Within r2SCAN meta-GGA, tantalum gold carbide (Ta$_{3}$AuC$_{2}$) in P6$_{3}$/mmc is found to have an electronic density of states N(E$_{F}$) with SO coupling of 0.30 per eV per atom. thallium thorium selenide (TlTh$_{2}$Se$_{6}$) in Immm was studied in r2SCAN+rVV10, where its electronic density of states N(E$_{F}$) with SO coupling equals 0.08 per eV per atom. Within r2SCAN meta-GGA, Mg6Rh5Ir in Immm is found to have an electronic density of states N(E$_{F}$) with SO coupling of 0.55 per eV per atom and an E$_{coh}$ with spin-orbit coupling of 4.01 eV atom⁻¹. AgAuZn4 in C2/m was studied in r2SCAN meta-GGA, where its electronic density of states N(E$_{F}$) with SO coupling equals 0.21 per eV per atom. the La-Au-Zn compound LaAu$_{3}$Zn$_{4}$ in P4/mmm was studied in r2SCAN meta-GGA, where its electronic density of states N(E$_{F}$) with SO coupling equals 0.43 per eV per atom. the Ca-Ag-Au-Ga compound Ca$_{2}$AgAu$_{3}$Ga$_{4}$ in P-4m2 was studied in r2SCAN meta-GGA, where its electronic density of states N(E$_{F}$) with SO coupling equals 0.40 per eV per atom. Within r2SCAN meta-GGA, HfZrAu in P4/mmm is found to have an electronic density of states N(E$_{F}$) with SO coupling of 0.35 per eV per atom. YPt2AlSi in P4/nmm was studied in r2SCAN meta-GGA, where its electronic density of states N(E$_{F}$) with SO coupling equals 0.52 per eV per atom and its E$_{coh}$ with spin-orbit coupling equals 5.73 eV atom⁻¹. low-temperature Co$_{3}$Sn$_{2}$ was studied in r2SCAN meta-GGA, where its electronic density of states N(E$_{F}$) with SO coupling equals 0.61 per eV per atom. Within r2SCAN meta-GGA, Pu5Os3 in I4/mcm is found to have an electronic density of states N(E$_{F}$) with SO coupling of 1.60 per eV per atom. the La-Pt-Sn compound La$_{3}$Pt$_{8}$Sn in R3m was studied in r2SCAN meta-GGA, where its electronic density of states N(E$_{F}$) with SO coupling equals 0.55 per eV per atom. Within r2SCAN meta-GGA, the Y-Pd-Al-Sn compound Y$_{3}$PdAl$_{3}$Sn$_{2}$ in P-62m is found to have an electronic density of states N(E$_{F}$) with SO coupling of 0.43 per eV per atom. Within r2SCAN meta-GGA, the Ti-W compound TiW in Pmmn is found to have an electronic density of states N(E$_{F}$) with SO coupling of 1.00 per eV per atom and an E$_{coh}$ with spin-orbit coupling of 6.11 eV atom⁻¹. Ta2VRu5B2 in P4/mbm was studied in r2SCAN meta-GGA, where its electronic density of states N(E$_{F}$) with SO coupling equals 0.24 per eV per atom and its E$_{coh}$ with spin-orbit coupling equals 6.84 eV atom⁻¹. Within r2SCAN meta-GGA, the Ti-Co-Ir compound TiCo$_{2}$Ir in P4/mmm is found to have an electronic density of states N(E$_{F}$) with SO coupling of 0.67 per eV per atom and an E$_{coh}$ with spin-orbit coupling of 5.47 eV atom⁻¹. Within r2SCAN+rVV10, strontium bismuth selenide (Sr$_{2}$BiSe$_{4}$) in Pbam is found to have an electronic density of states N(E$_{F}$) with SO coupling of 0.58 per eV per atom.